Computed values

Within PBEsol ΔSCF on r2SCAN+rVV10 geometries, a surface Ru atom (bonded to 6 Al and 4 Ru, and to W and Cl of the adsorbate; 0.2 Å above the adsorbate-free surface's top heavy atom; one of 2 alike) beside reacted WCl5 (split into Cl3W (on Al and Ru) and 2 × Cl (on Al and Ru)) on pristine RuAl(110) (θ = 1.00 nm⁻²) (remark: its lab check passed, but had no case like this; other products may be lower) is found to have a Ru 3d5/2 relative binding energy (substrate line set to zero) of 0.76 eV.